DFT results

Calculations on AuInSe2 in R3m with vdW-DF-cx yield a formation energy from the elements of -0.1 eV atom⁻¹.
With HSE06, we obtain for Ag2GaInS4 in I-4 (remark: doubtful: it includes the strain energy of another functional's geometry) a formation energy from the elements of -0.6 eV atom⁻¹.
With PBEsol+D3(BJ), we obtain for Ga4TeSeS2 in Cm a formation energy from the elements of -0.6 eV atom⁻¹.
With HSE06+D3(BJ), we obtain for monoclinic Pt2TiS2Se4 in C2/m, monoclinic a formation energy from the elements of -0.8 eV atom⁻¹.